Computed values

Formula, Symmetry, System, Functional, Result
orthorhombic AlB3N4, "Pmm2, #25", at 6 GPa, GLLB-SC, calculated Eg 4.50 eV
trigonal AgPd6AuSn4, "P-3m1, #164", at 3 GPa, PBE, lattice constant a 4.592 Å; unit cell dimension c 11.44 Å; density ρ 11.27 g/cm3; mean NN distance 2.741 Å; min. Ag–1NN distance 2.844 Å; d_max from Ag to its first coordination shell 3.123 Å
Fe4Co5Ni, P4/mmm, -1.5% uniaxial strain along [100], PBEsol, net magnetization 1.97 μ_B/atom
trigonal ScAlN2, "P3m1, #156", -, PBE, formation enthalpy -1.45 eV/atom
tetragonal Rb2MgZnF6, "P4/mmm, #123", -, PBEsol, elastic modulus C33 128.8 GPa; elastic modulus C44 43.57 GPa
monoclinic Cs3Rb5MnO6, "Cc, #9", -, PBE+U, formation enthalpy -1.40 eV/atom
rhombohedral In5PAs4, "R3m, #160", -, GFN1-xTB (tight binding), average volume per atom 27.8 Å^3/atom
rhombohedral Hf5C2N3, "R-3m, #166", -1.5% biaxial strain in the (0001) plane, PBE, lattice constant a 3.194 Å; unit cell dimension c 40.02 Å; density ρ 13.50 g/cm3; mean NN distance 2.261 Å; min. N–1NN distance 2.249 Å; d_max from N to its first coordination shell 2.311 Å